{"compound": "silicon pyrophosphate (SiP₂O₇)", "space_group": "P6₃/m", "method": "HSE06", "computed band gap [eV]": 8.30}
{"compound": "Ba5(BO3)3(CN)", "space_group": "C2221", "system": "(021) surface", "method": "r²SCAN", "surface energy [J/m²]": 0.73}
{"compound": "LiAlTiO4", "space_group": "P4322", "system": "(211) surface", "method": "r²SCAN", "surface energy [J/m²]": 1.50}
{"compound": "Au₃Cu₂", "space_group": "I4/mmm", "method": "r²SCAN", "shear modulus [GPa]": 28, "Young's modulus [GPa]": 79}